Calculated properties

r2SCAN gives Ir3Cr (space group Pm-3m) a m(Cr) of 2.33 μ_B and a m(Ir) of -0.34 μ_B.

r2SCAN gives MgCa2TeO6 (space group P2_1/c) a volume of 11.7 A^3/atom.

r2SCAN gives PtLi2O3 (space group C2/m) an electronic part of the relative permittivity (εel) of 5.04, an ionic permittivity of 12.8, an optical index n of 2.25, a birefringence Δn of 0.424, a reflectance in the transparent region below the gap of 0.147 and an electronic part of the polarisability (αel) of 7.62 Å³ per formula unit.

r2SCAN predicts that MoMg3N4 (space group Pmn2_1) (at 300 K) has a lattice component of thermal conductivity (κl) of 40 W m⁻¹ K⁻¹, a lattice thermal conductivity κl in the absence of isotopic disorder of 43 W m⁻¹ K⁻¹, a polycrystalline lattice thermal conductivity (100 nm grain size) of 17 W m⁻¹ K⁻¹, a lattice thermal diffusivity of 17 mm²/s, a CV/V of 2.29 MJ/(m³ K) and a specific-heat-weighted anharmonic phonon linewidth in percent of frequency of 0.65.

r²SCAN+rVV10 gives TaSe3 (space group P21/m) (at 600 K) (remark: metallic, and in good metals electrons carry most of the heat; the lattice part leaves out scattering by electrons, so may be too high) a κph ∥ a of 0.58 W m⁻¹ K⁻¹, a κL along b of 4.2 W m⁻¹ K⁻¹ and a lattice thermal conductivity κl in the c direction of 1.1 W m⁻¹ K⁻¹.

HSE06 + SOC gives holes in SbSeS5 (space group P1) a Seebeck coefficient (1e+18 cm⁻³ doping, 300 K) of 680 μV/K, a Seebeck coefficient (1e+19 cm⁻³ doping, 300 K) of 481 μV/K, a Seebeck coefficient (1e+20 cm⁻³ doping, 300 K) of 284 μV/K and a Seebeck coefficient (1e+21 cm⁻³ doping, 300 K) of 91 μV/K.

r2SCAN gives ZnNdAsO (space group P4/nmm) a highest phonon frequency ω_max of 554 cm⁻¹, a highest LO phonon frequency at Γ of 542 cm⁻¹, a phonon band center of 205 cm⁻¹, a Debye temperature from the mean phonon frequency of 393 K, a widest phononic band gap of 78 cm⁻¹ and an E_ZPE of 38.1 meV per atom.

r2SCAN gives Mn3C (space group Pnma) a formation enthalpy of 0.02 eV atom⁻¹. When it is measured, the formation enthalpy is -15.062 kJ/mol (298 K).

r2SCAN gives W 4f core-level photoemission in tetragonal WB (reference: tungsten, in space group 229) a Fermi-level-referenced binding energy (BE) of 31.82 eV, a XPS chemical shift of 0.42 eV, an initial-state shift of 0.53 eV and a BE shift due to core-hole screening of -0.11 eV.

r²SCAN+U gives double perovskite MnCoLa2O6 (space group P2_1/c) (at 600 K) a lattice component of thermal conductivity (κl) of 2.5 W m⁻¹ K⁻¹, a lattice thermal conductivity κl in the absence of isotopic disorder of 2.5 W m⁻¹ K⁻¹, a polycrystalline lattice thermal conductivity (100 nm grain size) of 2.1 W m⁻¹ K⁻¹, a lattice thermal diffusivity of 0.75 mm²/s, a CV/V of 3.29 MJ/(m³ K) and a specific-heat-weighted anharmonic phonon linewidth in percent of frequency of 5.1.

r2SCAN predicts that Te 3d core-level photoemission in PaNd2Na3Te6 (space group C2/m) (reference: NiTe2, in space group 164) has a Fermi-level-referenced binding energy (BE) of 572.77 eV, a XPS chemical shift of 0.15 eV, an initial-state shift of -0.56 eV and a BE shift due to core-hole screening of 0.72 eV.

r2SCAN gives CaLi2GeO4 (space group I-42m) a Li RMS displacement per axis at 0 K of 0.078 Å, a Ca RMS displacement per axis at 0 K of 0.050 Å, a Ge RMS displacement per axis at 0 K of 0.035 Å and an O RMS displacement per axis at 0 K of 0.057 Å.